With HSE06, we obtain for the (10-11) surface of BaCaAs2 (P-6m2) (ending in half a plane of As over Ca, from the bulk band edges) a valence band maximum below the vacuum level of 3.86 eV.

Calculations on AgCd2AlTe4(110) surface (I-42m) (Te termination above 2 Cd, from the bulk band edges) with HSE06 yield a valence band maximum below the vacuum level of 5.76 eV.

With r2SCAN, we obtain for Ag3PdF7(110) surface (Cm) (Ag termination above F, from the bulk band edges) a valence band maximum below the vacuum level of 7.26 eV.

Calculations on Rb8Fe2O7(100) surface (P2_1/c) (O termination above Rb, from the bulk band edges) with HSE06 yield a valence band maximum below the vacuum level of 3.13 eV.

Calculations on BaLa2S4(102) surface (Pnma) (BaS termination above Ba, from the bulk band edges) with r2SCAN+rVV10 yield a valence band maximum below the vacuum level of 4.84 eV.

Calculations on gamma-Ca2SiO4(100) surface (Pnma) (Ca termination above 2 O, from the bulk band edges) with r2SCAN yield a valence band maximum below the vacuum level of 4.76 eV.

With r2SCAN, we obtain for Cu2Ga2TeS3(11-1) surface (C2) (Ga termination above 2 S, from the bulk band edges) a valence band maximum below the vacuum level of 5.24 eV.

With r2SCAN+U, we obtain for BaMn3(P2O7)2(010) surface (P2_1/c) (O (out of MnO3) termination above PO, O, MnO2 (out of MnO3) and O, from the bulk band edges) a valence band maximum below the vacuum level of 7.56 eV.